{"formula": "alpha-PbO2-type polymorph of TiO2 with 1 erbium and 1 tantalum co-substituted for titanium in every 16 formula units", "case": "fully optimized lattice, most stable atomic arrangement found", "xc": "DFT-PBEsol", "remark": "the same calculation in r2SCAN+rVV10 missed its lab check; the rutile cell can't hold a distortion that may lower it; these methods wrongly put other TiO2 phases below rutile; the α-PbO2-type cell's phonons weren't tested", "energy relative to the rutile phase [meV per formula unit]": -42.1}